Ba2Au3InGa4 (#115), neutral Au monovacancy (V_Au) (5-fold site), 30-atom cell, chemical potentials of the pure elements
functional: r2SCAN
formation energy: 1.94 eV

Ba2Nb5O9 (#123), Rb replacing Ba (Rb_Ba), sublattice concentration 1/4
functional: mBEEF
remark: doubtful: it includes the strain energy of another functional's geometry
substitution energy: 1.84 eV

GaAl2In2BP6 (#8)
functional: HSE06
remark: doubtful: the cell and its end members may not have kept one structure
energy of mixing from GaAl4BP6 and GaIn4BP6 in the Cm structure: -5.261 meV/atom

Ni2AgIn2 (#156)
functional: LDA
density of states within about 0.2 eV of the Fermi level: 0.578 states/eV per atom

Ga2Al6N4SbAs3 (#8)
functional: r2SCAN
remark: doubtful: it includes the strain energy of another functional's geometry
energy of mixing from GaAl3N2Sb2 and GaAl3N2As2 in the Cmm2 structure: 50.20 meV/atom

CaIrCoSi2 (#119), neutral interstitial O atom (O_i), 25-atom cell, chemical potentials of the pure elements
functional: r2SCAN
formation energy: -1.72 eV

CoNiCu3Al5 (P4mm), (110) surface, 8.2 Å film
functional: HSEsol
net magnetic moment: 0.09 μB per atom

CoNi2InSb(11-20) surface (#187), film thickness 6.2 Å
functional: r²SCAN+rVV10
surface energy: 1.50 J/m²

MgHg3ZnTe5 (#8), Se replacing Te (Se_Te) (site 3 of 5), sublattice concentration 1/15
functional: Hartree-Fock+SOC
calculated widest gap near the Fermi level: 5.686 eV
calculated gap between filled and empty levels: 5.686 eV

MnFe5Ni4 (#99)
functional: PBEsol
formation energy: 0.00 eV per atom

Ba3SrAs (#166)
functional: HSE06
density of states within about 0.4 eV of the Fermi level: 0.874 states/eV per atom

Co3PdNi2(11-20) surface (#187), film thickness 3.8 Å
functional: PBEsol
density of states within about 0.2 eV of the Fermi level: 1.553 states/eV per atom
spin polarisation near the Fermi level: -76.76 %
largest spin moment on one atom: 2.011 μB

orthorhombic silicon diarsenide (#55)
functional: HSE06+D3(BJ)
calculated widest gap near the Fermi level: 1.144 eV
calculated gap between filled and empty levels: 1.144 eV

Ta3TiC4, (11-20) film, about 8 Å thick ({110} on the underlying cubic axes)
functional: HSE06
calculated band gap: 0.00 eV

MnP-type iridium monosilicide(0 1 0) surface, film thickness 6.5 Å
functional: r2SCAN
density of states within about 0.2 eV of the Fermi level: 0.434 states/eV per atom

CoNi3Cu2(0001) surface (#164), film thickness 6.1 Å
functional: PBEsol+DMFT
largest lasting moment of a d shell in the paramagnet: 1.639 μB
largest instantaneous moment of a d shell: 1.842 μB